Calculated properties

## Pt2ScCa2 (C2/c, monoclinic)
DFT-r2SCAN results
Vzz at the Pt nucleus: 19.7 ×10²¹ V/m²
Pt-site field-gradient asymmetry parameter: 0.60

## ZnAuNb4C2 (P-6m2, hexagonal)
DFT-r2SCAN results
Vzz at the Au nucleus: -38.0 ×10²¹ V/m²
Au-site field-gradient asymmetry parameter: 0.00
magnitude of CQ(Au): 503 MHz
highest Au NQR frequency: 251 MHz

## RhNiBa6 (R-3, rhombohedral)
DFT-r2SCAN results
Vzz at the Ba nucleus: -5.96 ×10²¹ V/m²
Ba-site field-gradient asymmetry parameter: 0.40
magnitude of CQ(Ba): 34.0 MHz
highest Ba NQR frequency: 17.4 MHz
Vzz at the Ni nucleus: -0.39 ×10²¹ V/m²
Ni-site field-gradient asymmetry parameter: 0.00

## Co4PrB4 (P4_2/n, tetragonal)
DFT-r2SCAN results
Vzz at the Co nucleus: 1.77 ×10²¹ V/m²
Co-site field-gradient asymmetry parameter: 0.63
magnitude of CQ(Co): 18.0 MHz
highest Co NQR frequency: 3.70 MHz
Vzz at the B nucleus: 1.15 ×10²¹ V/m²
B-site field-gradient asymmetry parameter: 0.22

## YRu2IrC (P4/mmm)
DFT-r2SCAN results
Vzz at the Ir nucleus: -8.83 ×10²¹ V/m²
Ir-site field-gradient asymmetry parameter: 0.00
magnitude of CQ(Ir): 174 MHz
highest Ir NQR frequency: 87.1 MHz
Vzz at the C nucleus: 0.03 ×10²¹ V/m²

## PtPd3Ge2 (Ibam, orthorhombic)
DFT-r2SCAN results
Vzz at the Pt nucleus: 12.1 ×10²¹ V/m²
Pt-site field-gradient asymmetry parameter: 0.31

## AlZnAu (Fddd, orthorhombic)
DFT-r2SCAN results
Vzz at the Au nucleus: 9.12 ×10²¹ V/m²
Au-site field-gradient asymmetry parameter: 0.60
magnitude of CQ(Au): 121 MHz
highest Au NQR frequency: 63.9 MHz

## AuPdCaGe2 (I-4m2, tetragonal)
DFT-r2SCAN results
Vzz at the Au nucleus: 3.63 ×10²¹ V/m²
Au-site field-gradient asymmetry parameter: 0.00
magnitude of CQ(Au): 48.0 MHz
highest Au NQR frequency: 24.0 MHz

## PtPd8Ca2Sr (R-3m, rhombohedral)
DFT-r2SCAN results
Vzz at the Pt nucleus: -18.2 ×10²¹ V/m²
Pt-site field-gradient asymmetry parameter: 0.00

## In5Pt2Ca (Immm, orthorhombic)
DFT-r2SCAN results
Vzz at the Pt nucleus: 7.94 ×10²¹ V/m²
Pt-site field-gradient asymmetry parameter: 0.07

## HgPbK2O4 (P2/m, monoclinic)
DFT-r2SCAN results
Vzz at the Pb nucleus: 18.8 ×10²¹ V/m²
Vzz at the Hg nucleus: 26.8 ×10²¹ V/m²
Hg-site field-gradient asymmetry parameter: 0.06
magnitude of CQ(Hg): 251 MHz
highest Hg NQR frequency: 125 MHz

## Zn4AuRh (Immm, orthorhombic)
DFT-r2SCAN results
Vzz at the Au nucleus: -27.7 ×10²¹ V/m²
Au-site field-gradient asymmetry parameter: 0.25
magnitude of CQ(Au): 366 MHz
highest Au NQR frequency: 185 MHz

## IrCoTa (P6_3/mmc, hexagonal)
DFT-r2SCAN results
Vzz at the Ir nucleus: -13.2 ×10²¹ V/m²
Ir-site field-gradient asymmetry parameter: 0.00
magnitude of CQ(Ir): 260 MHz
highest Ir NQR frequency: 130 MHz

## InPt2Dy (P6_3/mmc, hexagonal)
DFT-r2SCAN results
Vzz at the Pt nucleus: -15.2 ×10²¹ V/m²
Pt-site field-gradient asymmetry parameter: 0.00

## Ga4Cu3PtCa2 (P-4m2, tetragonal)
DFT-r2SCAN results
Vzz at the Pt nucleus: -3.06 ×10²¹ V/m²
Pt-site field-gradient asymmetry parameter: 0.00

## IrRbO4 (C2/c, monoclinic)
DFT-r2SCAN results
Vzz at the Ir nucleus: 5.47 ×10²¹ V/m²
Ir-site field-gradient asymmetry parameter: 0.48

## IrScSb (Pnma, orthorhombic)
DFT-r2SCAN results
Vzz at the Ir nucleus: 10.2 ×10²¹ V/m²
Ir-site field-gradient asymmetry parameter: 0.11

## Al4IrSr (Cmcm, orthorhombic)
DFT-r2SCAN results
Vzz at the Ir nucleus: 6.88 ×10²¹ V/m²
Ir-site field-gradient asymmetry parameter: 0.82

## PtRh2NiFe (P2_1/m, monoclinic)
DFT-r2SCAN results
Vzz at the Pt nucleus: -1.06 ×10²¹ V/m²
Pt-site field-gradient asymmetry parameter: 0.68

## Cu4Au4Sn (I4/m)
DFT-r2SCAN results
Vzz at the Au nucleus: -5.88 ×10²¹ V/m²
Au-site field-gradient asymmetry parameter: 0.96

## Au2La2Ca (P4/mbm, tetragonal)
DFT-r2SCAN results
Vzz at the Au nucleus: 19.2 ×10²¹ V/m²
Au-site field-gradient asymmetry parameter: 0.31
magnitude of CQ(Au): 254 MHz
highest Au NQR frequency: 129 MHz

## Y3GeN (Cmcm, orthorhombic)
DFT-r2SCAN results
Vzz at the N nucleus: 0.78 ×10²¹ V/m²

## KAuSe2 (P4/mbm)
r2SCAN+rVV10 results
Vzz at the Au nucleus: 22.0 ×10²¹ V/m²
Au-site field-gradient asymmetry parameter: 0.39

## ZnAuAg (P-6m2, hexagonal)
DFT-r2SCAN results
Vzz at the Au nucleus: -3.99 ×10²¹ V/m²
Au-site field-gradient asymmetry parameter: 0.00
magnitude of CQ(Au): 52.8 MHz
highest Au NQR frequency: 26.4 MHz

## Os3BaCs2O12 (R-3m, rhombohedral)
DFT-r2SCAN results
Vzz at the Os nucleus: -26.9 ×10²¹ V/m²
Os-site field-gradient asymmetry parameter: 0.33
magnitude of CQ(Os): 560 MHz
highest Os NQR frequency: 285 MHz

## Cd5HgO6 (C2/m, monoclinic)
DFT-r2SCAN results
Vzz at the Hg nucleus: 4.02 ×10²¹ V/m²
Hg-site field-gradient asymmetry parameter: 0.31
magnitude of CQ(Hg): 37.6 MHz
highest Hg NQR frequency: 19.1 MHz

## Bi2AuCa (P4/nmm, tetragonal)
r2SCAN+rVV10 results
Vzz at the Au nucleus: -2.03 ×10²¹ V/m²
Au-site field-gradient asymmetry parameter: 0.00
magnitude of CQ(Au): 26.9 MHz
highest Au NQR frequency: 13.4 MHz

## IrAg2Sr2O6 (C2/m, monoclinic)
DFT-r2SCAN results
Vzz at the Ir nucleus: -29.5 ×10²¹ V/m²
Ir-site field-gradient asymmetry parameter: 0.19
magnitude of CQ(Ir): 582 MHz
highest Ir NQR frequency: 292 MHz

## PtPd6Ca3B2 (R-3m, rhombohedral)
DFT-r2SCAN results
Vzz at the Pt nucleus: -30.7 ×10²¹ V/m²
Pt-site field-gradient asymmetry parameter: 0.00

## AuAgSr (Pnma, orthorhombic)
DFT-r2SCAN results
Vzz at the Au nucleus: 17.3 ×10²¹ V/m²
Au-site field-gradient asymmetry parameter: 0.33
magnitude of CQ(Au): 229 MHz
highest Au NQR frequency: 117 MHz

## Al7Au2La3 (R-3m, rhombohedral)
DFT-r2SCAN results
Vzz at the Au nucleus: -15.6 ×10²¹ V/m²
Au-site field-gradient asymmetry parameter: 0.00
magnitude of CQ(Au): 206 MHz
highest Au NQR frequency: 103 MHz

## PtRh6Ru (P4/mmm, tetragonal)
DFT-r2SCAN results
Vzz at the Pt nucleus: 1.67 ×10²¹ V/m²
Pt-site field-gradient asymmetry parameter: 0.00